Simulation summary

compound & symmetry & system & theory & remark & result \\
\hline
Ga$_{7}$P$_{3}$As$_{3}$Sb & R3m & -1.2% uniaxial strain along [0001] & DFT-PBEsol & without LO-TO splitting & highest zone-center phonon frequency 369 cm-1 \\
VMnCd & I4mm & - & DFT-PBEsol & without LO-TO splitting & highest zone-center phonon frequency 300 cm-1 \\
Li$_{2}$TaNbO$_{4}$ & P-6m2 & 1 + 1 superlattice & PET-OMat-S+D3(BJ) (machine-learned potential) & - & mean lattice thermal conductivity at 300 K 19.60 W/(m K); lattice thermal conductivity across the c axis at 300 K 27.95 W/(m K); lattice thermal conductivity along the c axis at 300 K 2.909 W/(m K); mean lattice thermal conductivity at 300 K with a single isotope of each element 19.80 W/(m K) \\
V2Ru3Zn & P4/mmm & -1.6% uniaxial strain along [001] & DFT-r2SCAN & - & lattice constant a 3.005 Å; lattice constant c 8.819 Å; density 9.812 g/cm³; mean distance to the nearest neighbour 2.541 Å; shortest distance from Zn to its first shell of neighbours 2.632 Å; longest distance from Zn to its first shell of neighbours 3.005 Å \\